Calculated properties

compound  symmetry  case  method  formation enthalpy [eV]
TiSrF5  C2/c  neutral fluorine interstitial (F_i), vs. pure elements, 28 atoms/cell  GGA-PBEsol  -4.1